Simulation summary

When the gas-phase dissociative ionization e⁻ + P(NH2)(NHtBu)2 → P(NHtBu)2 + NH2⁺ + 2 e⁻ is calculated with r2SCAN-D4//ωB97X-D3(BJ) (remark: not checked against measurements), the thermochemical threshold Eth(0 K) is 14.23 eV.

We ran B2GP-PLYP-D3(BJ)//ωB97X-D3(BJ) on the gas-phase ion-pair formation e⁻ + TeMe(NEt2) → TeMe⁻ + NEt2⁺ (rearranged) + e⁻ (remark: not checked against measurements) and found that its thermochemical threshold Eth(0 K) is 5.16 eV.

When the gas-phase DEA reaction FeF₂(CO)₂ + e⁻ → FeF(CO)₂ + F⁻ is calculated with CCSD(T)//ωB97X-D3(BJ) (remark: not checked against measurements; a ground state's spin is unsure; spin-contaminated), the thermochemical threshold Eth(0 K) is 1.45 eV.

When the gas-phase dissociative electron attachment e⁻ + InF3(NCMe) → InF2(NCMe) + F⁻ (NCMe: acetonitrile) is calculated with CCSD(T)//ωB97X-D3(BJ) (remark: not checked against measurements), the thermochemical threshold Eth(0 K) is 1.54 eV.

When the gas-phase dissociative electron attachment e⁻ + PH(NEtMe)2 → P(NEtMe)2⁻ + H is calculated with B2GP-PLYP-D3(BJ)//ωB97X-D3(BJ) (remark: not checked against measurements), the thermochemical threshold Eth(0 K) is 2.64 eV.

We ran r2SCAN-D4//ωB97X-D3(BJ) on the gas-phase dissociative ionization e⁻ + Mg(NHMe)(NEtMe) → Mg(NEtMe) + NHMe⁺ (rearranged) + 2 e⁻ (remark: not checked against measurements) and found that its thermochemical threshold Eth(0 K) is 9.09 eV.

We ran r2SCAN-D4//ωB97X-D3(BJ) on the gas-phase ion-pair formation e⁻ + IrCp(vtms) → Ir(vtms)⁺ (rearranged) + Cp⁻ + e⁻ (vtms: vinyltrimethylsilane) (remark: not checked against measurements) and found that its thermochemical threshold Eth(0 K) is 8.15 eV.

We ran CCSD(T)//ωB97X-D3(BJ) on the gas-phase ion-pair formation e⁻ + NbCl4(SMe) → NbCl4⁻ + SMe⁺ (rearranged) + e⁻ (remark: not checked against measurements; some of this molecule's thresholds have a large triples correction) and found that its thermochemical threshold Eth(0 K) is 7.46 eV.

We ran ωB97M-V//ωB97X-D3(BJ) on the gas-phase ion-pair formation e⁻ + La(OH)(OEt)2 → La(OH)(OEt)⁺ + OEt⁻ + e⁻ (remark: not checked against measurements) and found that its thermochemical threshold Eth(0 K) is 7.86 eV.

We ran r2SCAN-D4//ωB97X-D3(BJ) on the gas-phase dissociative ionization e⁻ + MgCp(SiH3) → MgCp + SiH3⁺ + 2 e⁻ (remark: not checked against measurements) and found that its thermochemical threshold Eth(0 K) is 10.77 eV.

We ran B2GP-PLYP-D3(BJ)//ωB97X-D3(BJ) on the gas-phase dissociative ionization e⁻ + PMe2(SiMe3) → PMe(SiMe3) + CH3⁺ + 2 e⁻ (remark: not checked against measurements) and found that its thermochemical threshold Eth(0 K) is 12.73 eV.

We ran CCSD(T)//ωB97X-D3(BJ) on dissociative electron ionization of gaseous C₂F₅CH₂OH to OH, rearranged CF₃CF₂CH₂⁺ and 2e⁻ (parent molecule: 2,2,3,3,3-pentafluoro-1-propanol) and found that its thermochemical threshold Eth(0 K) is 12.18 eV.

When the gas-phase ion-pair formation e⁻ + YCl2(NHtBu) → YCl(NHtBu)⁺ (rearranged) + Cl⁻ + e⁻ is calculated with r2SCAN-D4//ωB97X-D3(BJ) (remark: not checked against measurements), the thermochemical threshold Eth(0 K) is 7.31 eV.

We ran CCSD(T)//ωB97X-D3(BJ) on the electron-impact fragmentation of SF₅Br gas into the cation SF₅⁺ and the atomic anion Br⁻ (remark: not checked against measurements) and found that its thermochemical threshold Eth(0 K) is 8.20 eV.

When the gas-phase dissociative electron attachment e⁻ + Hf(NMe2)3(OSiH3) → Hf(NMe2)2(OSiH3) + NMe2⁻ is calculated with PBE0-D3(BJ)//ωB97X-D3(BJ) (remark: not checked against measurements), the thermochemical threshold Eth(0 K) is 3.54 eV.

When the gas-phase DEA pathway from Sb(NCO)₃ to the fragment anion NCO⁻ and its neutral counterpart Sb(NCO)₂ is calculated with r2SCAN-D4//ωB97X-D3(BJ) (remark: not checked against measurements), the thermochemical threshold Eth(0 K) is -0.07 eV.

When the gas-phase ion-pair formation e⁻ + GeMe3(NMe2) → GeMe3⁻ + NMe2⁺ (rearranged) + e⁻ is calculated with CCSD(T)//ωB97X-D3(BJ) (remark: not checked against measurements), the thermochemical threshold Eth(0 K) is 7.84 eV.

We ran B2GP-PLYP-D3(BJ)//ωB97X-D3(BJ) on the gas-phase ion-pair formation e⁻ + SeMe(SMe) → SeMe⁻ + SMe⁺ (rearranged) + e⁻ (remark: not checked against measurements) and found that its thermochemical threshold Eth(0 K) is 8.59 eV.

We ran CCSD(T)//ωB97X-D3(BJ) on the gas-phase ion-pair formation e⁻ + InCpMe2 → InCpMe⁺ + CH3⁻ + e⁻ (remark: not checked against measurements) and found that its thermochemical threshold Eth(0 K) is 8.29 eV.

When the gas-phase dissociative ionization e⁻ + BMe3(SMe2) → BMe3⁺ + Me2S + 2 e⁻ is calculated with ωB97M-V//ωB97X-D3(BJ) (remark: not checked against measurements), the thermochemical threshold Eth(0 K) is 10.06 eV.

When the gas-phase dissociative electron attachment e⁻ + LaH(NEtMe)2 → LaH(NEtMe) + NEtMe⁻ is calculated with ωB97M-V//ωB97X-D3(BJ) (remark: not checked against measurements), the thermochemical threshold Eth(0 K) is 3.03 eV.

When the gas-phase ion-pair formation e⁻ + SeH(NMe2) → SeH⁻ + NMe2⁺ (rearranged) + e⁻ is calculated with B2GP-PLYP-D3(BJ)//ωB97X-D3(BJ) (remark: not checked against measurements), the thermochemical threshold Eth(0 K) is 5.67 eV.

When the gas-phase dissociative ionization e⁻ + Pt(CO)2(NCMe) → Pt(CO)2⁺ + MeCN + 2 e⁻ (NCMe: acetonitrile) is calculated with PBE0-D3(BJ)//ωB97X-D3(BJ) (remark: not checked against measurements), the thermochemical threshold Eth(0 K) is 9.55 eV.

When the gas-phase dissociative ionization e⁻ + Sb(tBu)Cl2 → Sb(tBu)Cl⁺ + Cl + 2 e⁻ is calculated with ωB97M-V//ωB97X-D3(BJ) (remark: not checked against measurements), the thermochemical threshold Eth(0 K) is 11.11 eV.

We ran B2GP-PLYP-D3(BJ)//ωB97X-D3(BJ) on the gas-phase dissociative ionization e⁻ + Sc(NH2)(OiPr)2 → Sc(NH2)(OiPr)⁺ + OiPr + 2 e⁻ (remark: not checked against measurements) and found that its thermochemical threshold Eth(0 K) is 10.81 eV.

When the gas-phase ion-pair formation e⁻ + Si(OMe)3(dmae) → Si(OMe)3⁻ + dmae⁺ (rearranged) + e⁻ (dmae: 2-dimethylaminoethoxo) is calculated with PBE0-D3(BJ)//ωB97X-D3(BJ) (remark: not checked against measurements), the thermochemical threshold Eth(0 K) is 8.55 eV.

We ran B2GP-PLYP-D3(BJ)//ωB97X-D3(BJ) on the gas-phase dissociative electron attachment e⁻ + MnCp(CO)2(PF3) → MnCp(CO)(PF3)⁻ + CO (remark: not checked against measurements; the double hybrid and the other functionals disagree; spin-contaminated) and found that its thermochemical threshold Eth(0 K) is 1.98 eV.

When the gas-phase dissociative electron attachment e⁻ + SiF3(iPr-amd) → SiF3 + iPr-amd⁻ (iPr-amd: N,N'-diisopropylacetamidinato) is calculated with B2GP-PLYP-D3(BJ)//ωB97X-D3(BJ) (remark: not checked against measurements), the thermochemical threshold Eth(0 K) is 2.85 eV.

We ran CCSD(T)//ωB97X-D3(BJ) on the gas-phase ion-pair formation e⁻ + ScCl3(NCMe) → ScCl3⁻ + MeCN⁺ + e⁻ (NCMe: acetonitrile) (remark: not checked against measurements) and found that its thermochemical threshold Eth(0 K) is 11.88 eV.

When the gas-phase ion-pair formation e⁻ + YEt2(OH) → YEt2⁺ + OH⁻ + e⁻ is calculated with r2SCAN-D4//ωB97X-D3(BJ) (remark: not checked against measurements), the thermochemical threshold Eth(0 K) is 8.85 eV.

We ran PBE0-D3(BJ)//ωB97X-D3(BJ) on the gas-phase dissociative ionization e⁻ + MnCp(CO)2(PF3) → Mn(CO)2(PF3)⁺ + Cp + 2 e⁻ (remark: not checked against measurements; the double hybrid and the other functionals disagree) and found that its thermochemical threshold Eth(0 K) is 11.19 eV.

We ran B2GP-PLYP-D3(BJ)//ωB97X-D3(BJ) on the gas-phase dissociative electron attachment e⁻ + SbCl2(OSiMe3) → SbCl(OSiMe3) + Cl⁻ (remark: not checked against measurements) and found that its thermochemical threshold Eth(0 K) is -0.01 eV.